Calculated properties

| Compound | System | Theory | Remark | Result |
|---|---|---|---|---|
| CH₃CH₂CH₃(a) → CH₃CH₂CH₂(a) + H(a) on the Ir(111) facet | - | harmonic transition-state theory on RPBE//rev-vdW-DF2 | the reactant is unbound in this method, so this means little | log10 of the forward rate constant in s⁻¹ (200 °C) 3.8; log10 of the forward rate constant in s⁻¹ (300 °C) 5.3; log10 of the forward rate constant in s⁻¹ (400 °C) 6.3 |
| CH₃NCH₂O(a) → CH₃NCHO(a) + H(a) on the Cu(111) facet | - | harmonic transition-state theory on rev-vdW-DF2 | this method missed its lab check on barriers | log10 of the forward rate constant in s⁻¹ (200 °C) 7.7; log10 of the forward rate constant in s⁻¹ (300 °C) 8.8; log10 of the forward rate constant in s⁻¹ (400 °C) 9.5; log10 of the backward rate constant in s⁻¹ (300 °C, per site at unit coverages) 0.3 |
| CNH₂(a) → NH₂(a) + C(a) on the molybdenum (110) surface | - | harmonic transition-state theory on rev-vdW-DF2 | this method missed its lab check on barriers | log10 of the forward rate constant in s⁻¹ (200 °C) 3.0; log10 of the forward rate constant in s⁻¹ (300 °C) 4.8; log10 of the forward rate constant in s⁻¹ (400 °C) 6.1; log10 of the backward rate constant in s⁻¹ (300 °C, per site at unit coverages) -2.8 |
| the reaction TiI3* → TiI2* + I* on Si-terminated C54-TiSi2(111) | - | harmonic transition-state theory on rev-vdW-DF2 | this method missed its lab check on barriers | log10 of the forward rate constant in s⁻¹ (200 °C) 9.0; log10 of the forward rate constant in s⁻¹ (300 °C) 9.5; log10 of the forward rate constant in s⁻¹ (400 °C) 9.9; log10 of the backward rate constant in s⁻¹ (300 °C, per site at unit coverages) 10.5 |
| the reaction CCHCHCHCC* → CCHCHCHC* + C* on Rh(211) | - | harmonic transition-state theory on r²SCAN+rVV10//rev-vdW-DF2 | the same calculation in rev-vdW-DF2 missed its lab check on barriers; the slab's lower magnetic state isn't used | log10 of the forward rate constant in s⁻¹ (200 °C) 0.1; log10 of the forward rate constant in s⁻¹ (300 °C) 2.5; log10 of the forward rate constant in s⁻¹ (400 °C) 4.1; log10 of the backward rate constant in s⁻¹ (300 °C, per site at unit coverages) -4.6 |
| the reaction CH3CC* → CH2CC* + H* on Ru(0001) | - | harmonic transition-state theory on rev-vdW-DF2 | this method missed its lab check on barriers | log10 of the forward rate constant in s⁻¹ (200 °C) 6.4; log10 of the forward rate constant in s⁻¹ (300 °C) 7.6; log10 of the forward rate constant in s⁻¹ (400 °C) 8.4; log10 of the backward rate constant in s⁻¹ (300 °C, per site at unit coverages) 7.9 |
| reaction Ti(cyclo[CCHCHCHCH])* → Ti* + cyclo[CCHCHCHCH]* on Al-terminated γ-TiAl(110) | - | harmonic transition-state theory on r²SCAN+rVV10//rev-vdW-DF2 | the same calculation in rev-vdW-DF2 missed its lab check on barriers; the energy of spin polarization is rev-vdW-DF2's; the slab's lower magnetic state isn't used | log10 of the forward rate constant in s⁻¹ (200 °C) -12.2; log10 of the forward rate constant in s⁻¹ (300 °C) -7.8; log10 of the forward rate constant in s⁻¹ (400 °C) -4.6; log10 of the backward rate constant in s⁻¹ (300 °C, per site at unit coverages) 9.0 |
| the reaction star-C4* → CCC* + C* on Ru/Si-terminated CsCl-type RuSi(110) | star-C4: three bare carbon atoms around a fourth | harmonic transition-state theory on rev-vdW-DF2 | this method missed its lab check on barriers | log10 of the forward rate constant in s⁻¹ (200 °C) 1.0; log10 of the forward rate constant in s⁻¹ (300 °C) 3.2; log10 of the forward rate constant in s⁻¹ (400 °C) 4.8; log10 of the backward rate constant in s⁻¹ (300 °C, per site at unit coverages) 1.3 |
| the reaction Al(C2H5)(Cp)* → Al(C2H5)* + (Cp)* on Al-terminated Al3Ta(110) | - | harmonic transition-state theory on RPBE//rev-vdW-DF2 | the saddle has no imaginary mode on a rigid slab | log10 of the forward rate constant in s⁻¹ (200 °C) 10.8; log10 of the forward rate constant in s⁻¹ (300 °C) 11.1; log10 of the forward rate constant in s⁻¹ (400 °C) 11.3; log10 of the backward rate constant in s⁻¹ (300 °C, per site at unit coverages) 9.4 |
| the reaction TiI* + H* → Ti* + HI* on N/Ti-terminated TiN(100) | - | harmonic transition-state theory on optB88-vdW//rev-vdW-DF2 | the same calculation in rev-vdW-DF2 missed its lab check on barriers; no saddle, and the path may rise further | log10 of the forward rate constant in s⁻¹ (200 °C, per site at unit coverages) -10.9; log10 of the forward rate constant in s⁻¹ (300 °C, per site at unit coverages) -6.6; log10 of the forward rate constant in s⁻¹ (400 °C, per site at unit coverages) -3.6 |
| bond-breaking step that turns adsorbed CH₃CH(CH₂)CH₂ into adsorbed CH₃C(CH₂)CH₂ plus hydrogen adatom on Al/Ir-terminated IrAl(110) | - | harmonic transition-state theory on rev-vdW-DF2 | this method missed its lab check on barriers | log10 of the forward rate constant in s⁻¹ (200 °C) 5.1; log10 of the forward rate constant in s⁻¹ (300 °C) 6.3; log10 of the forward rate constant in s⁻¹ (400 °C) 7.2; log10 of the backward rate constant in s⁻¹ (300 °C, per site at unit coverages) -0.2 |
| reaction Ti(CH3CH(CH3)O)4* → Ti(CH3CH(CH3)O)3(CH3C(CH3)O)* + H* on Al-terminated Al3Ti(110) | - | harmonic transition-state theory on optB88-vdW//rev-vdW-DF2 | the same calculation in rev-vdW-DF2 missed its lab check on barriers | log10 of the forward rate constant in s⁻¹ (200 °C) -3.3; log10 of the forward rate constant in s⁻¹ (300 °C) -0.3; log10 of the forward rate constant in s⁻¹ (400 °C) 1.7; log10 of the reaction probability per collision from the gas (300 °C) 0.0 |